{"compound": "Nb2C", "space_group": "P-3m1", "system": "(11-20) surface, 4.7 Å film", "method": "PBEsol", "vacuum work function [eV]": 3.46}
{"compound": "SrCu3", "space_group": "R-3m", "system": "(11-20) surface, 4.2 Å film", "method": "r2SCAN", "vacuum work function [eV]": 3.58}
{"compound": "OsO2Cl2", "system": "neutral Cl-on-Os antisite in a sheet, 20-atom cell", "method": "PBEsol", "vacuum work function [eV]": 6.90}
{"compound": "Cu8Si", "space_group": "I4/mmm", "system": "(100) surface, 11.3 Å film", "method": "HSE12", "vacuum work function [eV]": 4.21}
{"compound": "CuAu(110) slab", "space_group": "Pm-3m", "system": "thickness t = 6.5 Å", "method": "r2SCAN+SOC", "remark": "doubtful", "vacuum work function [eV]": 4.98}
{"compound": "Ca2AlSi", "space_group": "Amm2", "system": "(010) surface, 19.9 Å film", "method": "r2SCAN+D3(BJ)-ATM", "vacuum work function [eV]": 3.42}
{"compound": "PdSn", "system": "(110) film, about 10 Å thick, with Ge for the outermost Sn", "method": "PBEsol", "vacuum work function [eV]": 4.44}
{"compound": "GaNi5Se2", "space_group": "I4/mmm", "system": "2D sheet, 1-layer slab", "method": "r2SCAN+rVV10", "vacuum work function [eV]": 4.92}